First-principles data

harmonic transition-state theory on RPBE//rev-vdW-DF2 predicts that the reaction CH3OH* → CH2OH* + H* on Mo(110) precovered with 10.7 O per nm² (1.12 nm² cell) (remark: the layer has a lower arrangement that the search missed; any barrier to entering the layer is left out) has a log10 of the reaction probability per collision from the gas (300 °C, if the layer doesn't block it) of -13.6.

harmonic transition-state theory on optB88-vdW//rev-vdW-DF2 gives H transfer from adsorbed SiH$_3$N(CH$_3$)$_2$ to the surface, leaving adsorbed SiH$_2$N(CH$_3$)$_2$, on Si-terminated C54-TiSi$_2$(111) already bearing 3.7 N(CH$_3$)$_2$ per square nanometer (A = 1.36 nm²) (remark: the same calculation in rev-vdW-DF2 missed its lab check on clean surfaces' barriers; the layer rearranges into a higher form than its reference, and a lower one may exist; any barrier to entering the layer is left out; may be too fast, as any rise to the separated fragments isn't counted) a log10 of the reaction probability per collision from the gas (300 °C, if the layer doesn't block it) of -6.8.

harmonic transition-state theory on rev-vdW-DF2 predicts that the reaction RhCp(CO)2* → RhCp(CO)* + CO* on Rh(100) (remark: this method missed its lab check on barriers) has a log10 of the reaction probability per collision from the gas (300 °C) of 0.0.

harmonic transition-state theory on r2SCAN+rVV10//rev-vdW-DF2 gives the elementary step RuCl2(CO)3(ads) → RuCl(CO)3(ads) + Cl(ads) on CsCl-structured RuSi(110) terminated by both Ru and Si, at N(CH3)2 precoverage of 3.1 nm⁻² (in-plane cell area 0.97 nm²) (remark: the same calculation in rev-vdW-DF2 missed its lab check on clean surfaces' barriers; the barrier may be too high, as the path starts above the reactants' lowest state; the surface itself rearranges; may be too fast, as any rise to the separated fragments isn't counted) a log10 of the reaction probability per collision from the gas (300 °C, if the layer doesn't block it) of 0.0.

harmonic transition-state theory on rev-vdW-DF2 predicts that decomposition of SiH$_3$N(C(CH$_3$)(NCH(CH$_3$)$_2$))(CH(CH$_3$)$_2$)* to iPr-amd* and SiH$_3$* on the Ni/Si termination of NiSi(010) (b < a < c axis convention) (iPr-amd: N,N'-diisopropylacetamidinate) (remark: this method missed its lab check on barriers; the surface itself rearranges; the barrier may be too low, as DFT didn't follow the whole path) has a log10 of the reaction probability per collision from the gas (300 °C) of 0.0.

harmonic transition-state theory on r2SCAN+rVV10//rev-vdW-DF2 gives the dissociation of adsorbed ScBr$_3$ into adsorbed ScBr$_2$ and Br on CH$_3$-precovered Al/Sc-terminated Al$_3$Sc(111) (8.6 CH$_3$/nm²) (A = 1.16 nm²) (remark: the same calculation in rev-vdW-DF2 missed its lab check on clean surfaces' barriers; the barrier may be too high, as the path starts above the reactants' lowest state; the saddle has no imaginary mode on a rigid slab; may be too fast, as any rise to the separated fragments isn't counted) a log10 of the reaction probability per collision from the gas (300 °C, if the layer doesn't block it) of -7.9.

harmonic transition-state theory on rev-vdW-DF2 predicts that the elementary step NiCl$_2$* → NiCl* + Cl* on δ-phase Ni$_2$Si(100) in the b < a < c axis setting (Ni termination) with Si pre-adsorbed at 13.4 per nm² (A = 1.05 nm²) (remark: this method missed its lab check on clean surfaces' barriers; the saddle is mainly another motion than the bond's breaking) has a log10 of the reaction probability per collision from the gas (300 °C) of 0.0.

harmonic transition-state theory on RPBE//rev-vdW-DF2 predicts that HCHO* → CH$_2$* + O* on Ir(111) precovered with 7.8 Cl/nm² (A = 1.03 nm²) (remark: the barrier may be too high, as the path starts above the reactants' lowest state; the search may have missed a lower arrangement of the layer; a lower path, on which other bonds change too, may exist) has a log10 of the reaction probability per collision from the gas (300 °C, if the layer doesn't block it) of -31.7.

harmonic transition-state theory on rev-vdW-DF2 predicts that the reaction Si3H8* → SiH3SiHSiH3* + H* on Si-terminated TaSi2(10-12) precovered with 7.9 CH3 per nm² (1.53 nm² cell) (remark: this method missed its lab check on clean surfaces' barriers; the layer has a lower arrangement that the search missed; the saddle has no imaginary mode on a rigid slab; the surface itself rearranges; counts from the reactant's rearranged layer; the top may be too high, as its layer is in a higher form than the reactant's; any barrier to entering the layer is left out; the saddle is mainly another motion than the bond's breaking; further bonds break past the saddle) has a log10 of the reaction probability per collision from the gas (300 °C, if the layer doesn't block it) of -18.0.

harmonic transition-state theory on optB88-vdW//rev-vdW-DF2 gives the reaction Cu(hfac)(cod)* → Cu(hfac)* + cod* on Al-terminated θ-CuAl2(001) precovered with 21.9 Cu per nm² (1.83 nm² cell, cod: 1,5-cyclooctadiene, hfac: hexafluoroacetylacetonate) (remark: the same calculation in rev-vdW-DF2 missed its lab check on clean surfaces' barriers; the barrier may be far too high, as the path may not begin at the reactant's lowest pose; counts from the reactant's rearranged layer; the top may be too high, as its layer is in a higher form than the reactant's; the layer is metastable; only an estimate, as no saddle converged; may be too fast, as any rise to the separated fragments isn't counted) a log10 of the reaction probability per collision from the gas (300 °C) of 0.0.

harmonic transition-state theory on optB88-vdW//rev-vdW-DF2 predicts that the reaction HCOOH* → HCO* + OH* on Ru(0001) precovered with 1.3 dmpd per nm² (1.59 nm² cell, dmpd: 2,4-dimethylpentadienyl) (remark: the same calculation in rev-vdW-DF2 missed its lab check on clean surfaces' barriers; any barrier to entering the layer is left out) has a log10 of the reaction probability per collision from the gas (300 °C, if the layer doesn't block it) of 0.0.

harmonic transition-state theory on r2SCAN+rVV10//rev-vdW-DF2 gives the reaction SiH2I2* → SiHI2* + H* on Si-terminated tetragonal WSi2(112) precovered with 14.5 F per nm² (1.24 nm² cell) (remark: the same calculation in rev-vdW-DF2 missed its lab check on clean surfaces' barriers; the layer has a lower arrangement that the search missed; the surface itself rearranges; counts from the reactant's rearranged layer; may include a further rebuilding of the surface; only an estimate, as no saddle converged) a log10 of the reaction probability per collision from the gas (300 °C, if the layer doesn't block it) of -13.8.

harmonic transition-state theory on RPBE//rev-vdW-DF2 gives the reaction Rh(CH2CHCH2)(CO)2* → Rh(CH2CHCH)(CO)2* + H* on Si-terminated MnP-type RhSi(011) (axes b < a < c) precovered with 12.6 Si per nm² (1.58 nm² cell) (remark: the surface itself rearranges; the search may have missed a lower arrangement of the layer; may be too fast, as any rise to the separated fragments isn't counted) a log10 of the reaction probability per collision from the gas (300 °C) of -11.4.

harmonic transition-state theory on rev-vdW-DF2 predicts that the reaction SiH2Cl2* → SiHCl2* + H* on Si-terminated NiSi2(111) precovered with 1.7 PF3 per nm² (1.15 nm² cell) (remark: this method missed its lab check on clean surfaces' barriers) has a log10 of the reaction probability per collision from the gas (300 °C, if the layer doesn't block it) of -3.9.

harmonic transition-state theory on rev-vdW-DF2 predicts that the reaction Ni(acac)2* → Ni(acac)* + acac* on Al/Ni-terminated NiAl(110) precovered with 21.9 Ni per nm² (1.64 nm² cell, acac: acetylacetonate) (remark: this method missed its lab check on clean surfaces' barriers; only an estimate, as no saddle converged; may be too fast, as any rise to the separated fragments isn't counted) has a log10 of the reaction probability per collision from the gas (300 °C) of 0.0.

harmonic transition-state theory on rev-vdW-DF2 predicts that the reaction Ru(C6H6)(chd)* → Ru(cyclo[CCHCHCHCHCH])(chd)* + H* on Al-terminated RuAl(100) precovered with 22.3 Ru per nm² (1.61 nm² cell, chd: 1,3-cyclohexadiene) (remark: this method missed its lab check on clean surfaces' barriers; the barrier may be far too high, as the path may not begin at the reactant's lowest pose; the program warned about an electronic state; the search may have missed a lower arrangement of the layer; a lower path, on which other bonds change too, may exist; the barrier may be too low, as DFT didn't follow the whole path; may be too fast, as any rise to the separated fragments isn't counted) has a log10 of the reaction probability per collision from the gas (300 °C) of 0.0.